r2SCAN run on MgAs2 (I4_122, #98) finished: magnetization M = 0.00 μB per atom
r2SCAN run on MoSi (P-6m2, #187) finished: formation energy from the elements = -0.26 eV atom⁻¹
Boltzmann equation in PET-MAD, on a structure that the potential relaxed and DFT didn't run on In2O3 (Ccce, #68), temperature: 300 finished: MLIP-BTE ⟨κ_lat⟩ at room temperature = 4.70 W m-1 K-1, κL along the highest-κL direction (BTE, MLIP, 300 K) = 5.07 W m-1 K-1, MLIP-BTE phonon thermal conductivity at room temperature, minimised over all directions = 4.43 W m-1 K-1, max/min LTC anisotropy at room temperature (MLIP-BTE) = 1.14, average isotopically pure lattice thermal conductivity at room temperature (BTE, machine-learning potential) = 4.71 W m-1 K-1, phonon ⟨Γ/ω⟩ at room temperature (MLIP, BTE) = 2.46 %; vs expt.: In2O3 (Ia-3): thermal conductivity 10 W/(m K) (ceramic, 298 K, approximate value)
HSE06 run on Cs2ZnPb (P63/mmc) finished: calculated E_gap = 0.00 eV
r2SCAN run on Ba3Ru2O10 (P3, #143) finished: formation energy from the elements = -1.85 eV atom⁻¹
r2SCAN run on SrMg5 (P6/mmm) finished: spectral width of the hyperbolic region = 0.00 eV, C* value in CIELAB colour space = 2, L* value = 90, red–green coordinate a* = -1, b* component in CIE L*a*b* color space = 2, minimum plasma frequency over polarization directions = 4.89 eV
strained cells' stresses (r2SCAN) run on Hf4Zr6Co9AuSn2Bi8 (P-4, #81), temperature: 900, bands: hse06, carriers: electrons, doping: 19 finished: longitudinal modulus CL as entered in AMSET = 222 GPa
r2SCAN run on KBaYWO6 (F-43m, #216) finished: bulk modulus B = 147 GPa